Computed values

hybrid DFT (HSE06) predicts that a complex of a beryllium atom occupying a silicon lattice site and a boron atom occupying a carbon lattice site in 4H-carborundum in P6_3mc (4H polytype, charge -2, spin 1/2, on the hexagonal site of Si and the quasi-cubic site of C, about Cs symmetry, nucleus: Si with 3 C at 1.89 to 1.91 Å and 1 B at 1.91 Å, 1.91 Å from the atom with the most spin) (remark: the isotropic part lacks core polarization) has a weakest principal silicon-29 hyperfine coupling of 20.2 MHz, a ²⁹Si hyperfine parameter A_2 (principal values ordered by magnitude) of 22.8 MHz and a silicon-29 hyperfine interaction along the principal axis of strongest coupling of 25.3 MHz.
hybrid DFT (HSE06) predicts that a copper interstitial in diamond cubic elemental silicon (charge 0, spin 1/2, about Td symmetry, nucleus: Si with 4 Si at 2.35 to 2.36 Å, 9.73 Å from the atom with the most spin, mean of 12 alike) (remark: probably depends on the cell's size; the isotropic part lacks core polarization) has a weakest principal silicon-29 hyperfine coupling of -3.11 MHz, a ²⁹Si hyperfine parameter A_2 (principal values ordered by magnitude) of -3.30 MHz and a silicon-29 hyperfine interaction along the principal axis of strongest coupling of -4.05 MHz.